Calculated properties

bare Ru(0001) versus methylated amorphous SiO2 (a model of SiOCH), with 2.8 Si-CH3 and 1.4 OH per nm², initial uptake of (ethylcyclopentadienyl)(pyrrolyl)ruthenium after the inhibitor acetylacetone (enol) (100 Pa; a layer with a one-molecule gap in each cell wherever it stays), precursor at 10 Pa by transition-state theory on optB88-vdW//r²SCAN+rVV10 (no better than guessing on published processes) (remark: r2SCAN+rVV10 missed its lab check on sticking probabilities; first steps on ideal surfaces, not a film's selectivity; one patch of a glass that a learned potential made; the limits are for a further step that takes 1 s or no time; the slab may have a lower form; this approach missed its lab check on selectivity; uptake on Ru(0001) is rough) → lower limit of the common logarithm of the Ru(0001)-to-SiOCH uptake-rate ratio at 250 °C 6.8, lower limit of the common logarithm of the Ru(0001)-to-SiOCH uptake-rate ratio at 350 °C 3.1, upper limit of the log10 uptake-rate ratio Ru(0001)/SiOCH at 250 °C 8.2, upper limit of the log10 uptake-rate ratio Ru(0001)/SiOCH at 350 °C 7.0